When the reaction AlMe3 → AlC2H6* + CH3* (AlMe3 = trimethylaluminium) on non-crystalline SiO2 with 4.1 surface OH groups per square nanometer (1.45 nm² supercell, gas pressure 10 Pa) is calculated with transition-state theory on optB88-vdW//r2SCAN+rVV10 (remark: r2SCAN+rVV10 missed its lab check on sticking probabilities; one patch of a glass that a learned potential made; the slab has a lower form; with estimated vibrations), the log10(r_net / s⁻¹) per site at 150 °C, competing reactions neglected is -20.4, the log10(r_net / s⁻¹) per site at 250 °C, competing reactions neglected is -16.7, the log10(r_net / s⁻¹) per site at 350 °C, competing reactions neglected is -14.2 and the log10(r_net / s⁻¹) per site at 450 °C, competing reactions neglected is -12.4. We ran transition-state theory on rev-vdW-DF2//r2SCAN+rVV10 on the reaction O-H* + HfCl4 → O-HfCl3* + HCl at a full inhibitor layer of trimethoxy(propyl)silane (bound by Si(nPr)(OMe)3 + H* → SiC5H13O2* + CH4O; 2.5 per nm²), less one molecule per cell, on non-crystalline HfO2 with 6.7 surface OH groups per square nanometer (1.19 nm² supercell, gas pressure 10 Pa) (remark: not checked against measurements; one patch of a glass that a learned potential made; with estimated vibrations) and found that its log10(r_net / s⁻¹) per site at 150 °C, competing reactions neglected is 3.9, its log10(r_net / s⁻¹) per site at 250 °C, competing reactions neglected is 4.1 and its log10(r_net / s⁻¹) per site at 350 °C, competing reactions neglected is 4.0. We ran transition-state theory on HSE06-D3(BJ)//r2SCAN+rVV10 on the reaction O-[C4H12NSi]* + MoCl5 → O-MoCl4* + [C4H12NSi]Cl at a full inhibitor layer of bis(dimethylamino)dimethylsilane (bound by SiMe2(NMe2)2 + H* → SiC4H12N* + C2H7N; 1.8 per nm²), less one molecule per cell, on non-crystalline Al2O3 with 7.2 surface OH groups per square nanometer (1.11 nm² supercell, gas pressure 10 Pa) (remark: not checked against measurements; an unconfirmed saddle; one patch of a glass that a learned potential made; other bonds change too; the slab has a lower form; with estimated vibrations) and found that its log10(r_net / s⁻¹) per site at 250 °C, competing reactions neglected is 4.0, its log10(r_net / s⁻¹) per site at 400 °C, competing reactions neglected is 4.1 and its log10(r_net / s⁻¹) per site at 550 °C, competing reactions neglected is 4.0. We ran transition-state theory on rev-vdW-DF2//r2SCAN+rVV10 on the reaction N-H* + Ru(tmm)(CO)3 → N-Ru(CO)3(tmm·H)* (Ru(tmm)(CO)3 = tricarbonyl(trimethylenemethane)ruthenium) at a full inhibitor layer of benzenethiol (bound by PhSH + NH2* → C6H5S* + NH3; 3.4 per nm²), less one molecule per cell, on amorphous Si3N4 with 4.3 NH2 and 4.3 NH per nm² (1.16 nm² cell, gas at 10 Pa) (remark: not checked against measurements; its edge-sharing tetrahedra may be unusually reactive; one patch of a glass that a learned potential made; the product can fall back, so it assumes a further step that takes 1 s; the slab has a lower form; with estimated vibrations) and found that its log10(r_net / s⁻¹) per site at 150 °C, competing reactions neglected is -17.5, its log10(r_net / s⁻¹) per site at 250 °C, competing reactions neglected is -16.8 and its log10(r_net / s⁻¹) per site at 350 °C, competing reactions neglected is -16.2. When the reaction [C8H17S]* + Hf(NMe2)4 → NMe2* + [C8H17S]Hf(NMe2)3 (Hf(NMe2)4 = tetrakis(dimethylamido)hafnium) at a full inhibitor layer of 1-octanethiol (bound by OctSH → C8H17S* + ½ H2; 6.1 per nm²), less one molecule per cell, on bare Cu(111) (1.48 nm² cell, gas at 10 Pa) is calculated with transition-state theory on rev-vdW-DF2//r2SCAN+rVV10 (remark: not checked against measurements; from a constrained structure, not a true saddle; the final products' energy is unknown; with estimated vibrations), the log10(r_net / s⁻¹) per site at 150 °C, competing reactions neglected is -73.6, the log10(r_net / s⁻¹) per site at 250 °C, competing reactions neglected is -60.6 and the log10(r_net / s⁻¹) per site at 350 °C, competing reactions neglected is -51.7. We ran transition-state theory on rev-vdW-DF2//r2SCAN+rVV10 on the reaction H2 → H* + H* (with one H going to the surface's O) on tungsten (110) surface with an ordered (2×1) oxygen adlayer in three-fold hollows at half-monolayer coverage (1.13 nm² supercell, gas pressure 10 Pa) (remark: r2SCAN+rVV10 missed its lab check on barriers; a lower path may exist; the product can fall back, so it assumes a further step that takes 1 s; with estimated vibrations) and found that its log10(r_net / s⁻¹) per site at 150 °C, competing reactions neglected is -10.5, its log10(r_net / s⁻¹) per site at 250 °C, competing reactions neglected is -10.5, its log10(r_net / s⁻¹) per site at 350 °C, competing reactions neglected is -10.5 and its log10(r_net / s⁻¹) per site at 450 °C, competing reactions neglected is -10.5. We ran transition-state theory on rev-vdW-DF2//r2SCAN+rVV10 on the reaction SiMe3(OMe) → SiMe3* + OMe* (SiMe3(OMe) = methoxytrimethylsilane) on bare Ru(0001) (1.01 nm² cell, gas at 10 Pa) (remark: this method missed its lab check on sticking probabilities; crowded by its periodic images; from a constrained structure, not a true saddle; the product can fall back, so it assumes a further step that takes 1 s; with estimated vibrations) and found that its log10(r_net / s⁻¹) per site at 150 °C, competing reactions neglected is -1.7, its log10(r_net / s⁻¹) per site at 250 °C, competing reactions neglected is -4.2, its log10(r_net / s⁻¹) per site at 350 °C, competing reactions neglected is -5.9 and its log10(r_net / s⁻¹) per site at 450 °C, competing reactions neglected is -7.0. When the reaction benzotriazole → C6H4N3* + H* (by C-H scission) on bare Mo(110) (1.12 nm² cell, gas at 10 Pa) is calculated with transition-state theory on optB88-vdW//r2SCAN+rVV10 (remark: r2SCAN+rVV10 missed its lab check on sticking probabilities; assumes that the H is carried off; with estimated vibrations), the log10(r_net / s⁻¹) per site at 150 °C, competing reactions neglected is 4.3, the log10(r_net / s⁻¹) per site at 250 °C, competing reactions neglected is 4.3, the log10(r_net / s⁻¹) per site at 350 °C, competing reactions neglected is 4.3 and the log10(r_net / s⁻¹) per site at 450 °C, competing reactions neglected is 4.3. When the reaction Ru(tmm)(CO)3 → Ru(tmm)(CO)2* + CO* (Ru(tmm)(CO)3 = tricarbonyl(trimethylenemethane)ruthenium) at a full inhibitor layer of butyltrihydroxysilane (bound by Si(nBu)(OH)3 → SiC4H11O3* + ½ H2; 5.6 per nm²), less one molecule per cell, on clean TiN(100) (1.78 nm² supercell, gas pressure 10 Pa) is calculated with transition-state theory on r2SCAN+rVV10 (remark: not checked against measurements; from a constrained structure, not a true saddle; the final products' energy is unknown; with estimated vibrations), the log10(r_net / s⁻¹) per site at 150 °C, competing reactions neglected is -76.5, the log10(r_net / s⁻¹) per site at 250 °C, competing reactions neglected is -62.4 and the log10(r_net / s⁻¹) per site at 350 °C, competing reactions neglected is -52.7.